{"formula": "Os2Al2Si", "sg": "I4/mmm", "xc": "r²SCAN", "magnetic moment [Bohr magnetons per atom]": 0.00}
{"formula": "Rb2KO3N", "sg": "I4cm", "xc": "r²SCAN", "magnetic moment [Bohr magnetons per atom]": 0.00}
{"formula": "(NF4)(HF2)", "sg": "I-4m2", "xc": "r²SCAN", "magnetic moment [Bohr magnetons per atom]": 0.00}
{"formula": "PbCdYb2", "sg": "P4/mmm", "xc": "BEEF-vdW", "magnetic moment [Bohr magnetons per atom]": 0.00}
{"formula": "NbTi2Si", "sg": "I-4", "xc": "r²SCAN", "magnetic moment [Bohr magnetons per atom]": 0.00}
{"formula": "Zn2CuPd", "sg": "Fm-3m", "xc": "GGA-PBE", "magnetic moment [Bohr magnetons per atom]": 0.00}
{"formula": "cadmium indium selenide", "sg": "R-3m", "xc": "HSE06+D3", "magnetic moment [Bohr magnetons per atom]": 0.00}
{"formula": "GaCuCl4", "sg": "P-42c", "xc": "rev-vdW-DF2", "magnetic moment [Bohr magnetons per atom]": 0.00}
{"formula": "SrCaNi2P2", "sg": "P-6m2", "xc": "r²SCAN", "magnetic moment [Bohr magnetons per atom]": 0.00}
{"formula": "GaCuSeS", "sg": "Pmm2", "xc": "HSE", "magnetic moment [Bohr magnetons per atom]": 0.00}
{"formula": "CaCdSn2O6", "sg": "Imm2", "xc": "HSE", "magnetic moment [Bohr magnetons per atom]": 0.00}
{"formula": "Mo2MgSi4", "sg": "I4/mmm", "xc": "r²SCAN", "magnetic moment [Bohr magnetons per atom]": 0.00}
{"formula": "LiBe2BO3F2", "sg": "R32", "xc": "r2SCAN+rVV10", "magnetic moment [Bohr magnetons per atom]": 0.00}
{"formula": "PbNbTe2", "sg": "P-6m2", "xc": "r2SCAN+rVV10", "remark": "the magnetic order is undecided", "magnetic moment [Bohr magnetons per atom]": 0.07}
{"formula": "Ga2Li", "sg": "Pmma", "xc": "r²SCAN", "magnetic moment [Bohr magnetons per atom]": 0.00}
{"formula": "Ra4Hg", "sg": "I4/m", "xc": "r²SCAN", "magnetic moment [Bohr magnetons per atom]": 0.00}
{"formula": "AcAl2Si2", "sg": "P-3m1", "xc": "r²SCAN", "magnetic moment [Bohr magnetons per atom]": 0.00}
{"formula": "CsGaS2-mC16", "sg": "C2/c", "xc": "r²SCAN", "magnetic moment [Bohr magnetons per atom]": 0.00}
{"formula": "Te7O12F4", "sg": "C2/c", "xc": "r2SCAN+rVV10", "magnetic moment [Bohr magnetons per atom]": 0.00}
{"formula": "AlAg2BSe4", "sg": "I-4", "xc": "r2SCAN+rVV10", "magnetic moment [Bohr magnetons per atom]": 0.00}
{"formula": "TlCdCl3", "sg": "Pnma", "xc": "r2SCAN+rVV10", "magnetic moment [Bohr magnetons per atom]": 0.00}
{"formula": "Hf3ReRu2Si3", "sg": "Amm2", "xc": "r2SCAN+rVV10", "magnetic moment [Bohr magnetons per atom]": 0.00}
{"formula": "RhNbSb", "sg": "Pnma", "xc": "r²SCAN", "magnetic moment [Bohr magnetons per atom]": 0.00}
{"formula": "AgLuS2", "sg": "P3m1", "xc": "r2SCAN+rVV10", "magnetic moment [Bohr magnetons per atom]": 0.00}
{"formula": "Li2Ni2MoO5", "sg": "P-1", "xc": "r2SCAN+U", "magnetic moment [Bohr magnetons per atom]": 0.20}
{"formula": "thallium(I) orthovanadate", "sg": "Imm2", "xc": "r2SCAN+rVV10", "magnetic moment [Bohr magnetons per atom]": 0.00}
{"formula": "NaLiCO3", "sg": "P-6c2", "xc": "HSE06+D3", "magnetic moment [Bohr magnetons per atom]": 0.00}
{"formula": "Ba2ZrS4", "sg": "I4/mmm", "xc": "HSE", "magnetic moment [Bohr magnetons per atom]": 0.00}
{"formula": "PtLaGe", "sg": "I41md", "xc": "r2SCAN+rVV10", "magnetic moment [Bohr magnetons per atom]": 0.00}
{"formula": "LiLa2O2(PO4)", "sg": "C2", "xc": "r2SCAN+rVV10", "magnetic moment [Bohr magnetons per atom]": 0.00}
{"formula": "Ga2ZnAsP2H3Se", "sg": "Cmc21", "xc": "HSE", "magnetic moment [Bohr magnetons per atom]": 0.00}
{"formula": "CoNiLi2O4", "sg": "P2/c", "xc": "r2SCAN+U", "magnetic moment [Bohr magnetons per atom]": 0.00}